Computed values

Formula	Theory	Remark	Activation barrier from the adsorbed reactant [eV]
decomposition of adsorbed Ni(CH₃N(CH₃)CH₂CHN(CH₃)CH₃)Cl₂ into adsorbed NiCl₂ and adsorbed CH₃N(CH₃)CH₂CHN(CH₃)CH₃ on the Al-terminated (100) surface of NiAl	optB88-vdW//rev-vdW-DF2	the same calculation in rev-vdW-DF2 missed its lab check; the saddle has no imaginary mode on a rigid slab; an earlier saddle may be higher	0.24
the reaction RuO(EtCp)* → RuO* + (EtCp)* on Ru(10-11)	RPBE//rev-vdW-DF2	DFT didn't follow the whole path	1.85